Calculated properties

We ran DFT-r2SCAN on Sr2MnO3S in P4/nmm and found that its plasma frequency is 1.59 eV, its rms Fermi velocity is 3.24 ×10⁵ m/s, its resistivity times mean free path is 71.4 ×10⁻¹⁶ Ω m², its lowest plasma frequency is 0.06 eV, its highest plasma frequency is 1.95 eV and its resistivity times mean free path along best axis is 47.6 ×10⁻¹⁶ Ω m².
When NiRu2Pt in Pmm2 is calculated with DFT-r2SCAN, the sizes of spin moments (with spin-orbit coupling, Ni) is 0.36 μB.
We ran DFT-r2SCAN on MgWRh6 in P4/mmm and found that its unscreened plasma energy of free electrons is 5.19 eV, its least unscreened plasma energy over polarisations is 5.12 eV, its plasmonic quality −ε1/ε2 at 633 nm is 0.27, its sunlight absorbed by an opaque piece is 30 %, its daylight through a 10 nm film is 10 % and its width of hyperbolic range is 0.00 eV.
We ran DFT-r2SCAN on Li2CuHgCl6 in P1 and found that its distance to the next valence band of its spin is 0.26 eV.
We ran r2SCAN shifted to the HSE06 gap on scandium pyrogermanate in Fd-3m and found that its refractive index at long wavelengths is 1.99, its electronic permittivity is 3.96, its refractive index at 589 nm is 2.02, its Abbe number is 44, its onset of direct absorption at 1 per μm is 5.71 eV and its calculated onset above band gap is 0.11 eV. Experimentally, Sc2Ge2O7 (C2/m) has a refractive index of 1.847.
When CsLuNiO3 in Cmcm is calculated with r2SCAN+U, the quadrupole coupling size (Lu) is 1613 MHz, the highest NQR line (Lu) is 325 MHz, the field gradient Vzz (Ni) is -15.2 ×10²¹ V/m², the field gradient's asymmetry (Ni) is 0.21, the quadrupole coupling size (Ni) is 59.4 MHz and the highest NQR line (Ni) is 29.9 MHz.
We ran DFT-HSE06 on zinc chromite in Fd-3m and found that its calculated least direct gap is 4.59 eV.
We ran DFT-r2SCAN on ZrW14Mo in Cmmm and found that its colour CIELAB (L*) is 80, its colour CIELAB (a*) is 1, its colour CIELAB (b*) is 2 and its colour CIELAB (C*) is 2.
When YPd2Sb2 in P4/nmm is calculated with DFT-r2SCAN, the electrons per atom (filled shells, Sb 5p) is 3.5 and the band centre from the Fermi level (filled shells, Sb 5p) is -3.81 eV.
We ran DFT-r2SCAN on calcium disilicide in I4_1/amd and found that its mean Bader charge (Ca) is 1.36 e and its mean Bader charge (Si) is -0.68 e.
We ran r2SCAN+rVV10 on Ca4Ag3Bi8 in P-4m2 and found that its absorption of a small sphere in water (400 to 700 nm) is 27 μm²/μm³ and its absorption of a small sphere in water (700 to 1350 nm) is 3.6 μm²/μm³.
When Pt4Cu3 in R3 is calculated with DFT-r2SCAN, the states at Fermi level with spin-orbit coupling is 0.77 per eV per atom and the cohesive energy with spin-orbit coupling is 4.74 eV/atom.